Computed values

Within HSE06+D3(BJ), YInSe$_{3}$ (#160) is found to have a theoretical band gap of 1.5 eV.
A neutral N interstitial in Ru2PtAl3 (Cmmm) (24-atom cell) was studied in vdW-DF2, where its density of states within about 0.4 eV of the Fermi level equals 0.163 states/eV per atom.
ZnAlGaSe4 (Imma) was studied in evGW0@PBEsol, where its theoretical band gap equals 1.3 eV.
Within MACE-MPA-0 (machine-learned potential), Sr$_{2}$Ag$_{3}$Au$_{3}$Ga$_{8}$ (#71) is found to have a transverse speed of sound in a polycrystal of 1.310 km/s and an elastic Debye temperature of 158.1 K.
Ti4Au4AlIn3 (Imm2) was studied in DFT-HSE06, where its energy of mixing from TiAuAl and TiAuIn in the P63/mmc structure equals 6.939 meV/atom.
Within HISS, a (100) slab of SrPdMnGe$_{2}$ (#119) (6.4 Å slab) is found to have a work function of 3.6 eV.
Within MACE-MPA-0 (machine-learned potential), niobium substituting for tungsten (next to 11 Pd and 1 W) in W$_{3}$Pd$_{13}$ (#38) (1 out of 6) is found to have a substitution energy of -1.4 eV.
Within DFT-r2SCAN, a (100) slab of MnGa$_{3}$ (#136) (15.4 Å slab) (remark: doubtful) is found to have a work function of 4.0 eV.
Gallium substituting for zinc (site 4 of 5) in Zn$_{8}$S$_{5}$Se$_{3}$ (#25) (1 out of 16) was studied in DFT-HSE06 (remark: doubtful: it includes the strain energy of another functional's geometry), where its substitution energy equals 1.9 eV.
Within TM, Sb substituting for S (site 2 of 3) in In2S3 (P1) (1 in 21) is found to have a net spin moment of the cell of 0.998 μB and a largest spin moment on one atom of 0.182 μB.
Within DFT (LDA), a neutral interstitial hydrogen atom in BaHfSe$_{3}$ (#63) (periodic cell with 30 atoms) is found to have a theoretical widest gap near the Fermi level of 0.345 eV and a theoretical gap between filled and empty levels of 0.000 eV.
A (100) slab of Ag$_{3}$PSe$_{4}$ (#31) (11.8 Å slab) was studied in DFT-PBEsol, where its ionization potential equals 5.1 eV.
Zirconium substituting for titanium (site 2 of 5) in HfTi$_{5}$N$_{4}$O$_{6}$ (#8) (1 out of 15) was studied in GW (G₀W₀@r2SCAN), where its theoretical widest gap near the Fermi level equals 3.021 eV and its theoretical gap between filled and empty levels equals 3.021 eV.
Within OFR2, vanadium substituting for zirconium in HfZrIr$_{6}$ (#123) (1 out of 4) is found to have a density of states within about 0.4 eV of the Fermi level of 0.704 states/eV per atom.
A neutral gold-site vacancy (next to 3 Au) in Sr$_{2}$Au$_{3}$Ga (#25) (24-site supercell, all Δμ = 0 relative to the elemental phases) was studied in DFT-r2SCAN, where its formation energy equals 1.2 eV.
Cu4Pt4Au (Imm2) was studied in DFT-r2SCAN, where its mean distance from Cu to its 12 nearest neighbours equals 2.699 Å.
Within PET-OMAD-S (machine-learned potential), a (110) slab of K$_{3}$Sb$_{2}$ (#15) (19.3 Å slab) is found to have a surface energy of 0.1 J/m².
Bromine substituting for sulfur (site 4 of 6) in TlSbP$_{2}$S$_{6}$ (#4) (1 out of 24) was studied in DFT-PBEsol, where its substitution energy equals 0.8 eV.
Zr$_{2}$Ru$_{3}$NiSiGe$_{2}$ (#6) was studied in DFT-r2SCAN (remark: doubtful: the cell and its end members may not have kept one structure), where its energy of mixing from Zr2Ru3NiSi3 and Zr2Ru3NiGe3 in the Amm2 structure equals 5.481 meV/atom.
A (10$\bar{1}$1) slab of ZrGe$_{2}$O$_{6}$ (film thickness ~12 Å, plane indexed on the ordered lattice, S replacing the outermost O atoms) was studied in HSEsol+SOC, where its electron affinity equals 3.5 eV.
Within DFT-r2SCAN, the (110) surface of TaAuAg (P4/nmm) (4.0 Å film) is found to have a work function of 4.3 eV.
A (001) slab of KGaH$_{2}$ (#63) (18.0 Å slab) was studied in DFT-HSE06 (remark: doubtful: the gap is so narrow that the bands may be crossed or inverted), where its theoretical band gap equals 0.1 eV.
MnPtSe$_{2}$S$_{2}$ (#10) was studied in rev-vdW-DF2 (remark: not the ground state), where its net magnetic moment equals 0.5 μB per atom.
Within MACE-MPA-0 (machine-learned potential), Hf3ZrTi4Al6 (Imm2) is found to have a volume of 18 Å³ per atom.